Computed values

| crystal | symmetry | case | functional | remark | result |
|---|---|---|---|---|---|
| TiRuRhIn | F-43m | neutral Ti-on-In antisite, 32-atom cell | HSE06 hybrid DFT | - | density of states N(E) averaged over approximately EF ± 0.4 eV 0.294 states/eV per atom |
| Pt2AgIrCu4Al12 | Cm | - | r2SCAN meta-GGA | - | density of states N(E) averaged over approximately EF ± 0.4 eV 0.179 states/eV per atom |
| NiB | Cmcm | Br substituting for B, 1 in 12 | DFT (PBEsol) | - | density of states N(E) averaged over approximately EF ± 0.4 eV 0.405 states/eV per atom |
| Ir2Ti3Ge3 | P-62m | neutral Ge monovacancy, 24-atom simulation cell | vdW-DF2 | doubtful: the average over energy may be far from the value at the Fermi level itself, and can even change the other way | density of states N(E) averaged over approximately EF ± 0.4 eV 0.782 states/eV per atom |
| Pt6IrFe | C2/m | substitutional Mn on the Fe site, 1 out of 4 | HISS | - | density of states N(E) averaged over approximately EF ± 0.4 eV 0.425 states/eV per atom; electron spin polarization in an energy window around EF -2.60 %; total magnetization of the cell 22.76 Bohr magnetons; largest on-site spin moment 4.357 Bohr magnetons |
| InIr4Sr2Sb3 | P-4m2 | - | HSE06 hybrid DFT | - | density of states N(E) averaged over approximately EF ± 0.4 eV 0.415 states/eV per atom |
| Al6TiSc | P4/mmm | substitutional Si on the Al site (next to 8 Al, 2 Sc and 2 Ti), 1 out of 24 | HSE06 hybrid DFT | - | density of states N(E) averaged over approximately EF ± 0.4 eV 0.356 states/eV per atom |
| Al | I4/mmm | Be at a substitutional site, 1 out of 36 | HISS | - | density of states N(E) averaged over approximately EF ± 0.4 eV 0.298 states/eV per atom |
| V2MoMn | Fm-3m | - | DFT (PBEsol) | - | density of states N(E) averaged over approximately EF ± 0.4 eV 0.634 states/eV per atom |
| Ga2AuPt | P-3m1 | - | r2SCAN meta-GGA | - | density of states N(E) averaged over approximately EF ± 0.4 eV 0.338 states/eV per atom |
| NiPt6W | P4/mmm | substitutional Au on the Pt site (next to 8 Pt and 4 W), 1 out of 24 | SCAN+rVV10 | - | density of states N(E) averaged over approximately EF ± 0.4 eV 0.695 states/eV per atom; electron spin polarization in an energy window around EF -23.57 %; total magnetization of the cell 5.41 Bohr magnetons; largest on-site spin moment 1.069 Bohr magnetons |
| Ta2MoSi2 | P4/mbm | Ge substituting for Si, 1 in 12 | r2SCAN-L | - | density of states N(E) averaged over approximately EF ± 0.4 eV 0.576 states/eV per atom |
| Ta4CuGa | I422 | Co substituting for Cu, 1 in 4 | DFT (PBEsol) | - | density of states N(E) averaged over approximately EF ± 0.4 eV 0.763 states/eV per atom |
| Zr2Hf2S5Te3 | - | substitutional As on the S site (site 3 of 5) in a sheet, 1 out of 15 | DFT (PBEsol) | - | density of states N(E) averaged over approximately EF ± 0.4 eV 0.175 states/eV per atom |
| Ru2Pd2SbAs | P-4m2 | - | DFT-LDA | - | density of states N(E) averaged over approximately EF ± 0.4 eV 0.578 states/eV per atom |
| PdCo3SiGe3 | Cm | In substituting for Pd, 1 in 4 | r2SCAN+SOC | - | density of states N(E) averaged over approximately EF ± 0.4 eV 0.518 states/eV per atom |
| WOBr2I2 | C2/m | substitutional S on the Br site, 1 out of 10 | rVV10 | - | density of states N(E) averaged over approximately EF ± 0.4 eV 0.359 states/eV per atom |
| Ta3WSe8 | Cm | - | rVV10 | - | density of states N(E) averaged over approximately EF ± 0.4 eV 0.501 states/eV per atom; GH 27.64 GPa; VRH Young's modulus 69.63 GPa; Poisson's ratio (Voigt–Reuss–Hill average) 0.260 |
| Ba2Au2SnAs | P-6m2 | - | r2SCAN meta-GGA | doubtful | density of states N(E) averaged over approximately EF ± 0.4 eV 0.425 states/eV per atom |
| AgPt2 | P2/m | - | r2SCAN-L | - | density of states N(E) averaged over approximately EF ± 0.4 eV 0.912 states/eV per atom |
| Al6NiCuTi4 | P-3m1 | - | optB88-vdW | - | density of states N(E) averaged over approximately EF ± 0.4 eV 0.838 states/eV per atom; electron spin polarization in an energy window around EF -10.03 %; largest on-site spin moment 0.460 Bohr magnetons |
| Al5Ru | I4/mcm | - | r2SCAN+D3(BJ)-ATM | - | density of states N(E) averaged over approximately EF ± 0.4 eV 0.419 states/eV per atom |
| ordered W0.5Mo0.5Al | P4mm | - | HSE06 hybrid DFT | - | density of states N(E) averaged over approximately EF ± 0.4 eV 0.366 states/eV per atom |
| Zr3GeSi | C2/m | substitutional Sb on the Si site, 1 out of 6 | DFT-LDA | - | density of states N(E) averaged over approximately EF ± 0.4 eV 0.707 states/eV per atom |
| SnGe3Si10 | R3m | substitutional Sb on the Ge site (site 2 of 3), 1 out of 9 | GFN1-xTB (tight binding) | - | density of states N(E) averaged over approximately EF ± 0.4 eV 0.169 states/eV per atom |
| NiMgSi | I4/mmm | substitutional Ge on the Si site, 1 out of 10 | HSE06 hybrid DFT | - | density of states N(E) averaged over approximately EF ± 0.4 eV 0.335 states/eV per atom |
| Zn6Pd5 | C2/m | - | r2SCAN meta-GGA | - | density of states N(E) averaged over approximately EF ± 0.4 eV 0.294 states/eV per atom |
| AlInAg2Sc4 | R-3m | - | DFT (PBEsol) | - | density of states N(E) averaged over approximately EF ± 0.4 eV 0.862 states/eV per atom |
| PdP3 | Im-3 | substitutional As on the P site, 1 out of 24 | TM | - | density of states N(E) averaged over approximately EF ± 0.4 eV 0.394 states/eV per atom |
| W2MoGe3Si3 | Cm | neutral Si vacancy (next to 3 Ge, 2 Mo, 2 Si and 3 W), 27-atom cell | r2SCAN meta-GGA | - | density of states N(E) averaged over approximately EF ± 0.4 eV 0.345 states/eV per atom |
| Sc4SeS2 | R-3m | - | DFT (PBEsol) | - | density of states N(E) averaged over approximately EF ± 0.4 eV 0.622 states/eV per atom |
| AuLa2Ge | P4/mmm | substitutional Pt on the Au site, 1 out of 8 | r2SCAN meta-GGA | - | density of states N(E) averaged over approximately EF ± 0.4 eV 0.729 states/eV per atom |